{"compound": "TiTa2VSi8", "space_group": "C2", "system": "neutral H interstitial, 36-atom cell", "method": "HSE06", "D(E) averaged from about 0.4 eV below to about 0.4 eV above E_F [states/eV per atom]": 0.325}
{"compound": "Cu3 Ga1 La2", "space_group": "Fmmm", "system": "substitutional Pd impurity at the Cu site (site 2 of 2), 5.56% Pd", "method": "GGA-PBEsol", "D(E) averaged from about 0.4 eV below to about 0.4 eV above E_F [states/eV per atom]": 0.796}
{"compound": "La1 Si1 Zn3", "space_group": "I4mm", "system": "neutral La antisite on the Zn site (4-fold site), 25-atom cell", "method": "GGA-PBEsol", "D(E) averaged from about 0.4 eV below to about 0.4 eV above E_F [states/eV per atom]": 0.345}
{"compound": "C1 N1 Nb2", "space_group": "P6₃/mmc", "system": "substitutional Cl impurity at the C site, 1 in 8", "method": "SCAN+rVV10", "D(E) averaged from about 0.4 eV below to about 0.4 eV above E_F [states/eV per atom]": 0.389}
{"compound": "Al6 Co1 Si2", "space_group": "P31m", "system": "substitutional In impurity at the Si site, 1 in 12", "method": "BLYP", "D(E) averaged from about 0.4 eV below to about 0.4 eV above E_F [states/eV per atom]": 0.260}
{"compound": "C3 N1 Y8", "space_group": "R3̄m", "system": "substitutional Hf impurity at the Y site (next to 2 C and 1 N), 3.12% Hf", "method": "HSE06", "D(E) averaged from about 0.4 eV below to about 0.4 eV above E_F [states/eV per atom]": 0.496}
{"compound": "Ga3 Pd2 Y2", "space_group": "C2/m", "method": "vdW-DF-C09", "D(E) averaged from about 0.4 eV below to about 0.4 eV above E_F [states/eV per atom]": 0.578}
{"compound": "Ga2 Pt1 Rh3", "space_group": "P2/m", "system": "neutral Pt vacancy, 24-atom cell", "method": "HSE06", "D(E) averaged from about 0.4 eV below to about 0.4 eV above E_F [states/eV per atom]": 0.480}